First-principles data

compound & space group & case & functional & remark & result \\
\hline
rhombohedral Ba2IrCu intermetallic & R3m & 1 GPa & DFT (PBEsol) & without LO-TO splitting & highest phonon wavenumber at q = 0 (without LO–TO splitting) 204 cm^-1 \\
trigonal AlSiCN & P3m1 & +2.4% biaxial strain in (0001), no Poisson relaxation & HSE06 hybrid DFT & - & calculated energy band gap 4.58 eV \\
tetragonal niobium cobalt palladium silicide NbCoPdSi2 & I-4m2 & - & TM & - & volume 13.7 Å³ per atom \\
monoclinic magnesium silver gallium selenide MgAgGaSe3 & Cm & - & r2SCAN0 & - & calculated energy band gap 2.24 eV \\